First-principles data

1. AlN (F-43m): B3LYP computed band gap E_g 5.24 eV [experimental value: band gap = 5.4 eV (zincblende, indirect)]
2. cubic SrLaZnNbO6 (F-43m, no. 216): PBEsol+U computed band gap E_g 2.93 eV
3. monoclinic LiMnS2 (C2/m, no. 12): HSE06 hybrid DFT (remark: not the ground state) computed band gap E_g 0.00 eV
4. Sb2O2ClBr, 2D sheet: GLLB-SC computed band gap E_g 3.27 eV